layered hexagonal (held flat) GaN with La on 33.3% of the cation sites, clamped to the wurtzite phase's (0001) plane at +2% biaxial strain, one quasi-random Ga32La16N48 cell; r²SCAN+rVV10; cell volume divided by the number of cation sites: 29.80 Å³; c/a ratio: 1.605; (σ_xx + σ_yy)/2 with z along the plane normal, tensile positive: -2.7 GPa
polar orthorhombic (Pca21) HfO2 with Sm on 6.25% of the cation sites and compensating vacancies on 1.56% of the O sites, stress-free, one quasi-random Hf30Sm2O63 cell, uniform polarization reversal with the polar and spacer layers swapping roles; r²SCAN+rVV10 (remark: another path to the same state is lower; 4f levels left out); average volume per cation in the transition-state structure: 35.56 Å³; calculated bandgap energy (at the transition state): 3.97 eV
wurtzite ZnO with Ca on 25% of the cation sites, stress-free, one quasi-random Zn36Ca12O48 cell, uniform polarization reversal through the layered hexagonal structure; r²SCAN+rVV10; average volume per cation in the transition-state structure: 24.63 Å³; c/a ratio in the transition-state geometry: 1.289; calculated bandgap energy (at the transition state): 1.84 eV
lanthanum-doped Al0.67Sc0.33N, rocksalt phase, doping level 16.7% of cation sites, 0 GPa, Al24Sc16La8N48 quasirandom supercell, single configuration; r²SCAN+rVV10; cell volume divided by the number of cation sites: 22.95 Å³
non-polar orthorhombic (Pbcn) HfO2 with Sn on 12.5% of the cation sites, stress-free, one quasi-random Hf28Sn4O64 cell; r²SCAN+rVV10; cell volume divided by the number of cation sites: 36.29 Å³
erbium-doped tetragonal ZrO2 (space group P42/nmc) with Er on 6.25% of its cation sites and compensating vacancies on 1.56% of its O sites, epitaxially strained to the (001) plane of the polar phase at +2% biaxial strain, in its own lowest-energy orientation, single Zr30Er2O63 SQS; r²SCAN+rVV10 (remark: the tetragonal cell is distorted, and is tetragonal only on average); cell volume divided by the number of cation sites: 35.43 Å³; (σ_xx + σ_yy)/2 with z along the plane normal, tensile positive: 4.5 GPa
polar orthorhombic (Pca21) ZrO2 with Al on 6.25% of the cation sites and F on 3.12% of the anion sites, stress-free, one quasi-random Zr30Al2O62F2 cell, lowest unconstrained path found for polarization reversal in 32 formula units; r²SCAN+rVV10; average volume per cation in the transition-state structure: 33.92 Å³; calculated bandgap energy (at the transition state): 4.40 eV
wurtzite AlN co-doped with Zn (8.33% of cation sites) and Hf (8.33% of cation sites), (0001) film, in-plane biaxial strain -3%, a single quasi-random Al40Zn4Hf4N48 configuration; r²SCAN+rVV10; cell volume divided by the number of cation sites: 20.81 Å³; c/a ratio: 1.666; mean internal coordinate u: 0.3752; (σ_xx + σ_yy)/2 with z along the plane normal, tensile positive: -14.1 GPa
wurtzite AlN with C and O substituting for 2.08% and 2.08% of the anions, respectively, Al48CN46O supercell, zero stress; r²SCAN+rVV10; cell volume divided by the number of cation sites: 20.83 Å³; c/a ratio: 1.600; mean internal coordinate u: 0.3859
t-phase Hf0.5Zr0.5O2 (space group P42/nmc) with 6.25 cation% In and 6.25 cation% Ta, 0 GPa, Hf14Zr14In2Ta2O64 quasirandom supercell, single configuration; r²SCAN+rVV10; cell volume divided by the number of cation sites: 33.42 Å³
Pb-substituted polar orthorhombic HfO2 with Pb on 3.12% of cation sites and 1.56% of the O sites vacant to compensate it, zero stress, one Hf31PbO63 SQS supercell, coherent switching, oxygen moving across the cation planes, Pbcm pathway; r²SCAN+rVV10; average volume per cation in the transition-state structure: 32.47 Å³; calculated bandgap energy (at the transition state): 3.54 eV
polar orthorhombic (Pca21) HfO2, clamped to the polar phase's (001) plane at 0% biaxial strain, in its own lowest orientation; r²SCAN+rVV10; cell volume divided by the number of cation sites: 33.10 Å³; (σ_xx + σ_yy)/2 with z along the plane normal, tensile positive: 0.1 GPa
Al0.67Sc0.33N, layered hexagonal, buckling suppressed by constraint, La dopant on 16.7% of cation sites, epitaxially strained to the (0001) plane of the wurtzite phase at +2% biaxial strain, single Al24Sc16La8N48 SQS; r²SCAN+rVV10; cell volume divided by the number of cation sites: 24.81 Å³; c/a ratio: 1.353; (σ_xx + σ_yy)/2 with z along the plane normal, tensile positive: -7.4 GPa
vacancy-compensated Be-doped Hf0.5Zr0.5O2 (monoclinic, P21/c) with 3.12% Be on cation sites and 1.56% vacancies on O sites, epitaxially strained to the (001) plane of the polar phase at 0% biaxial strain, in its own lowest-energy orientation, single Zr16Hf15BeO63 SQS; r²SCAN+rVV10; cell volume divided by the number of cation sites: 34.40 Å³; (σ_xx + σ_yy)/2 with z along the plane normal, tensile positive: -0.5 GPa
non-polar orthorhombic (Pbcn) HfO2 with Ce on 6.25% of the cation sites, with the dopants filling adjacent cation planes in turn, normal to the polar phase's b axis, Hf30Ce2O64 supercell, zero stress; r²SCAN+rVV10; cell volume divided by the number of cation sites: 36.77 Å³
Pca2₁ Hf0.5Zr0.5O2 with 3.12% Ti on the cation sites, stress-free boundary conditions, one quasirandom Zr16Hf15TiO64 simulation cell, whole-cell polarization switching that swaps polar and spacer layers; r²SCAN+rVV10 (remark: another path to the same state is lower); average volume per cation in the transition-state structure: 35.60 Å³; calculated bandgap energy (at the transition state): 3.88 eV
Ca+Ti co-substituted GaN in the zinc blende structure (cation site fractions: Ca 4.17%, Ti 4.17%), 0 GPa, Ga44Ca2Ti2N48 quasirandom supercell, single configuration; r²SCAN+rVV10; cell volume divided by the number of cation sites: 23.14 Å³
Pca2₁ ZrO2 with 6.25% Si on the cation sites, (111) film, -1% biaxial strain, one Zr30Si2O64 SQS, lowest-barrier unconstrained switching path found, 32 f.u.; r²SCAN+rVV10; average volume per cation in the transition-state structure: 33.58 Å³; calculated bandgap energy (at the transition state): 4.41 eV
wurtzite AlN co-doped with Mg (4.17% of cation sites) and Zr (4.17% of cation sites), 0 GPa, Al44Mg2Zr2N48 quasirandom supercell, single configuration; r²SCAN+rVV10; cell volume divided by the number of cation sites: 21.28 Å³; c/a ratio: 1.591; mean internal coordinate u: 0.3835
wurtzite AlN co-doped with Ca (16.7% of cation sites) and Si (16.7% of cation sites), (0001) film, in-plane biaxial strain -2%, a single quasi-random Al32Ca8Si8N48 configuration; r²SCAN+rVV10; cell volume divided by the number of cation sites: 21.65 Å³; c/a ratio: 1.651; mean internal coordinate u: 0.3775; (σ_xx + σ_yy)/2 with z along the plane normal, tensile positive: -8.0 GPa
Gd-doped wurtzite GaN with Gd on 16.7% of cation sites, (0001) epitaxial film, biaxial strain of -3%, alloy modelled by one Ga40Gd8N48 SQS, spatially uniform P reversal passing through hexagonal BN-like layers; r²SCAN+rVV10 (remark: 4f levels left out); average volume per cation in the transition-state structure: 26.33 Å³; c/a ratio in the transition-state geometry: 1.871; calculated bandgap energy (at the transition state): 1.48 eV
Y-substituted polar orthorhombic ZrO2 with Y on 6.25% of cation sites and 1.56% of the O sites vacant to compensate it, epitaxially strained to the (001) plane of the polar phase at -1% biaxial strain, in its own lowest-energy orientation, single Zr30Y2O63 SQS; r²SCAN+rVV10; cell volume divided by the number of cation sites: 33.80 Å³; (σ_xx + σ_yy)/2 with z along the plane normal, tensile positive: -4.5 GPa
B-doped wurtzite AlN with B on 4.17% of cation sites, (0001) film, +2% biaxial strain, one Al46B2N48 SQS, lowest-barrier unconstrained switching path found, 48 f.u.; r²SCAN+rVV10; average volume per cation in the transition-state structure: 21.11 Å³; c/a ratio in the transition-state geometry: 1.569; calculated bandgap energy (at the transition state): 4.20 eV
Sc-doped wurtzite GaN with Sc on 33.3% of cation sites, (0001) film, 0% biaxial strain, one Ga32Sc16N48 SQS, lowest-barrier unconstrained switching path found, 48 f.u.; r²SCAN+rVV10; average volume per cation in the transition-state structure: 24.72 Å³; c/a ratio in the transition-state geometry: 1.590; calculated bandgap energy (at the transition state): 2.61 eV
polar orthorhombic Hf0.5Zr0.5O2 (space group Pca2_1) with 6.25% of the cations replaced by Sc and 3.12% of the anions replaced by F, 0 GPa, Hf15Zr15Sc2O62F2 quasirandom supercell, single configuration; r²SCAN+rVV10; cell volume divided by the number of cation sites: 33.49 Å³; average polar anion displacement relative to the fluorite structure: 0.286 angstrom
antipolar orthorhombic (Pbca) ZrO2 with Ga on 12.5% of the cation sites and Ta on 12.5% of the cation sites, stress-free, one quasi-random Zr24Ga4Ta4O64 cell; r²SCAN+rVV10; cell volume divided by the number of cation sites: 32.62 Å³
Nd-substituted polar orthorhombic Hf0.5Zr0.5O2 with Nd on 12.5% of cation sites and 3.12% of the O sites vacant to compensate it, zero stress, one Hf14Zr14Nd4O62 SQS supercell, coherent switching, oxygen moving across the cation planes, Pbcm pathway; r²SCAN+rVV10 (remark: 4f levels left out); average volume per cation in the transition-state structure: 34.18 Å³; calculated bandgap energy (at the transition state): 3.66 eV
Sr-doped wurtzite ZnO with Sr on 4.17% of cation sites, σ = 0, Zn46Sr2O48 SQS (one configuration), homogeneous P reversal, wurtzite → h-BN-like → inverted wurtzite; r²SCAN+rVV10; average volume per cation in the transition-state structure: 23.02 Å³; c/a ratio in the transition-state geometry: 1.307; calculated bandgap energy (at the transition state): 1.48 eV
Sc-doped wurtzite GaN with Sc on 41.7% of cation sites, (0001) film, +3% biaxial strain, one Ga28Sc20N48 SQS, lowest-barrier unconstrained switching path found, 48 f.u.; r²SCAN+rVV10; average volume per cation in the transition-state structure: 24.90 Å³; c/a ratio in the transition-state geometry: 1.421; calculated bandgap energy (at the transition state): 2.23 eV
zincblende ZnO with 4.17% Sc and 2.08% charge-compensating vacancies on the cation sublattice, 0 GPa, Zn45Sc2O48 quasirandom supercell, single configuration; r²SCAN+rVV10; cell volume divided by the number of cation sites: 23.56 Å³
AlN, layered hexagonal, buckling suppressed by constraint, cation-site dopants Zn (16.7%) and Si (16.7%), 0 GPa, Al32Zn8Si8N48 quasirandom supercell, single configuration; r²SCAN+rVV10; cell volume divided by the number of cation sites: 19.60 Å³; c/a ratio: 1.283
lutetium-doped tetragonal ZrO2 (space group P42/nmc) with Lu on 6.25% of its cation sites and compensating vacancies on 1.56% of its O sites, epitaxially strained to the (111) plane of the polar phase at +2% biaxial strain, in its own lowest-energy orientation, single Zr30Lu2O63 SQS; r²SCAN+rVV10 (remark: the tetragonal cell is distorted, and is tetragonal only on average); cell volume divided by the number of cation sites: 34.36 Å³; (σ_xx + σ_yy)/2 with z along the plane normal, tensile positive: 3.9 GPa